## (0001) face of beta-Si3N4 carrying 6.0 NH2 and 6.0 NH groups per square nanometer, etch step (*N)2(*NH)Si(CH3) + HF(g) + H2O(g) → (*N)2(*NH)SiF + CH4(g) + H2O(g) (HF replacing CH3, with H2O as the proton's relay), cell area 1.50 nm²
RPBE//r²SCAN+rVV10 results
remark: not checked against measurements; a proton is already shared or passed in the adsorbed state
co-adsorption energy of both molecules before reaction (negative if bound): -0.64 eV

## α-cristobalite SiO2(101) at a hydroxyl coverage of 4.9 nm⁻² (one OH per silanol Si), reaction O-H* + GeCl4 + MeNH2 → O-GeCl3* + MeNH2·HCl (first ligand exchange), cell area 1.63 nm²
RPBE//r²SCAN+rVV10 results
remark: not checked against measurements
co-adsorption energy of both molecules before reaction (negative if bound): -0.12 eV
reaction energy (from the separated reactants to the separated products): 0.00 eV
reaction energy (from the separated reactants to the separated products, at the best site found): 0.06 eV
reaction energy (from the separated reactants to the adsorbed products, before desorption): -0.31 eV
desorption energy of the gaseous product: 0.32 eV